First-principles data

compound & symmetry & method & rms displacement along one axis at 0 K (Sn) [Å] & rms displacement along one axis at 0 K (Te) [Å] & rms displacement along one axis at 0 K (Se) [Å] \\
\hline
Se$_8$Sn$_3$Te & R-3m & r2SCAN+rVV10 & 0.040 & 0.039 & 0.045 \\